Simulation summary

Calculations on the reaction SiCl3CH3(g) → SiCl2CH3* + Cl* (dissociative adsorption; SiCl2CH3 goes to the C atom and Cl to the Si atom) at an atom of a step's edge and the lower terrace's nearest (bare C and bare Si) on otherwise H-terminated 4H-SiC(0001) with bilayer steps (2.62 nm² simulation cell) with r2SCAN+rVV10 yield a formed Si-C bond length in the final state (FS) of 1.96 Å and a formed Cl-Si bond length in the final state (FS) of 2.06 Å.